Computed values

* CePd2In6Sn (I4/mmm): r2SCAN+rVV10 heat of formation -0.53 eV per atom
* Ca6HfO8 (Fm-3m), interstitial Ca: r2SCAN, against HSE06's band edges ionization energy of the deepest defect level, measured from the nearer band edge 0.50 eV
* Zn2GeSiN4 (P21): DFT-HSE06 minimum vertical separation between the two lowest conduction bands near the CBM (HSE06, up to 5 eV) 2.38 eV
* Th2CN (R-3m): DFT-r2SCAN D_calc 11.05 g/cm³, cohesive energy of the solid 7.17 eV per atom, N(EF) 0.314 per eV per atom